DFT results

CsCl-type TiCo, +1% biaxial strain in the (110) plane by PET-OMat-S (machine-learned potential) => mean atomic volume 13 Å³ per atom